First-principles data

Compound & System & Theory & Remark & Electronic energy of reaction [eV] & Gibbs free energy of reaction at 200 °C and 1 bar partial pressure of each gas [eV] & Gibbs free energy of reaction at 300 °C and 1 bar partial pressure of each gas [eV] & Gibbs free energy of reaction at 400 °C and 1 bar partial pressure of each gas [eV] \\
\hline
reaction Mo(CH2CHCH2)Cp(CO)2(g) + 9 H2O2(g) → Mo(s) + 10 CO2(g) + 14 H2(g) & - & rev-vdW-DF2 & this method missed its lab check, putting depositions too far uphill & -23.63 & -33.96 & -35.58 & -37.20 \\
reaction Ru(acac)3(g) + 57/4 O2(g) → Ru(s) + 9 CO2(g) + 6 CO(g) + 21/2 H2O(g) & acac: acetylacetonate & r²SCAN+rVV10//rev-vdW-DF2 & this method missed its lab check, putting depositions too far uphill & -50.37 & -57.79 & -59.29 & -60.78 \\
reaction Rh(acac)3(g) + 3/2 BH3(g) → Rh(s) + 3/2 BH2OC(CH3)(CHC(CH3)(O))(g) + 3/2 Hacac(g) & Hacac: acetylacetone (enol), acac: acetylacetonate & r²SCAN+rVV10//rev-vdW-DF2 & this method missed its lab check, putting depositions too far uphill & -3.22 & -3.70 & -3.81 & -3.92 \\